Calculated properties

r2SCAN predicts that IrCu2Ag (space group P-6m2, #187) has a cell volume per atom of 13.8 Å³/atom.

r²SCAN+rVV10 gives BNO4 (space group P21, #4) a cell volume per atom of 12.4 Å³/atom.